{"formula": "reaction Rh(CH₂CHCH₂)(CO)₂* + O* → Rh(CH₂CHCH)(CO)₂* + OH* on Rh(211) precovered with 7.5 O per nm²", "case": "in-plane cell area 1.07 nm²", "xc": "rev-vdW-DF2", "remark": "this method missed its lab check on clean surfaces' barriers; the layer rearranges into a higher form than its reference, and a lower one may exist; it binds differently on the clean surface", "transition-state energy relative to that on the clean surface, both referenced to the gas phase [eV]": 2.46}
{"formula": "reaction Ir(C2H4)2(Cp)* → Ir(C2H4)2* + (Cp)* on Ir(111) precovered with 7.4 O per nm²", "case": "in-plane cell area 1.61 nm²", "xc": "r²SCAN+rVV10//rev-vdW-DF2", "remark": "the same calculation in rev-vdW-DF2 missed its lab check on clean surfaces' barriers; the barrier may be far too high, as the path may not begin at the reactant's lowest pose; the clean surface's value is doubtful; DFT didn't follow the whole path", "transition-state energy relative to that on the clean surface, both referenced to the gas phase [eV]": 0.76}
{"formula": "the reaction Mo(acac)3* → Mo(CH3C(O)CC(CH3)O)(acac)2* + H* on Mo(110) precovered with 14.3 Al per nm²", "case": "1.75 nm² cell, acac: acetylacetonate", "xc": "rev-vdW-DF2", "remark": "this method missed its lab check on clean surfaces' barriers; the clean surface was searched harder than the layer; it binds differently on the clean surface", "transition-state energy relative to that on the clean surface, both referenced to the gas phase [eV]": 5.24}
{"formula": "reaction Ru(PhEt)(chd)* → Ru(chd)* + PhEt* on Ru(0001) precovered with 7.5 O per nm²", "case": "1.59 nm² cell, PhEt: ethylbenzene, chd: 1,3-cyclohexadiene", "xc": "rev-vdW-DF2", "remark": "this method missed its lab check on clean surfaces' barriers; the clean surface's value is doubtful", "transition-state energy relative to that on the clean surface, both referenced to the gas phase [eV]": 0.63}